Calculated properties

aqueous species Zn(H<sub>2</sub>NSO<sub>3</sub>)(H<sub>2</sub>O)<sub>5</sub>⁺, octahedral, singlet, ligand bound by 1 amide N; ligand, in any protonation state: sulfamate by ωB97M-V/SMD//B3LYP-D4 with no outer waters → Wiberg bond order from Zn to the ligand's amide N 0.13, lowest Wiberg bond order from Zn to water 0.11, highest Wiberg bond order from Zn to water 0.12